Computed values

formula, functional, work of separation [J/m²], shortest distance across [Å], interface dipole [eV]
matlockite-type BaHCl(001)/hexagonal MoSe2(0001) junction, r²SCAN+rVV10, 0.24, 3.31, 0.13
Fm-3m Mg2Sn(110) on I-43d Th3P4(110), r²SCAN+rVV10, 1.45, 2.54, -0.06